Calculated properties

We ran r2SCAN meta-GGA on orthorhombic AgCdGaTe<sub>3</sub> (C222, orthorhombic) and found that its density is 5.79 g/cc, its energy relative to competing phases is 19 meV per atom and its E<sub>coh</sub> is 2.66 eV/atom.
When Zr4Zn2O (Fd-3m) is calculated with r2SCAN meta-GGA, the density is 7.07 g/cc, the energy relative to competing phases is -10 meV per atom, the E<sub>coh</sub> is 5.13 eV/atom and the N(E<sub>F</sub>) is 0.39 per eV per atom.
We ran HSE06 hybrid DFT on monoclinic PrS3Tl3 (P21/m) and found that its density is 6.20 g/cc and its energy relative to competing phases is -14 meV per atom.
When ScTe4 (P4/mcc) is calculated with r2SCAN+rVV10, the density is 5.91 g/cc, the energy relative to competing phases is 67 meV per atom, the E<sub>coh</sub> is 3.50 eV/atom and the N(E<sub>F</sub>) is 0.36 per eV per atom.
When rhombohedral MnSnF<sub>6</sub> (R-3, rhombohedral) is calculated with r2SCAN+rVV10, the density is 4.42 g/cc, the energy relative to competing phases is -84 meV per atom and the E<sub>coh</sub> is 4.38 eV/atom. As measured, MnSnF6 (R-3) has a density of 3.99 g/cm³ (LiSbF6 type, from X-ray cell).
We ran r2SCAN meta-GGA on tetragonal NbWNi<sub>6</sub> (P4/mmm, tetragonal) and found that its density is 11.06 g/cc, its energy relative to competing phases is 19 meV per atom, its E<sub>coh</sub> is 5.43 eV/atom and its N(E<sub>F</sub>) is 0.48 per eV per atom.
When cubic CrAl<sub>7</sub> (Fm-3m, cubic) is calculated with r2SCAN meta-GGA, the density is 3.21 g/cc, the energy relative to competing phases is 43 meV per atom, the E<sub>coh</sub> is 3.64 eV/atom and the N(E<sub>F</sub>) is 0.39 per eV per atom. In the lab, CrAl7 (orthorhombic) shows a density of 3.027 g/cm³ (X-ray).
We ran r2SCAN+rVV10 on orthorhombic CuCdGaS<sub>3</sub> (C222<sub>1</sub>, orthorhombic) and found that its density is 4.64 g/cc, its energy relative to competing phases is 22 meV per atom and its E<sub>coh</sub> is 3.67 eV/atom.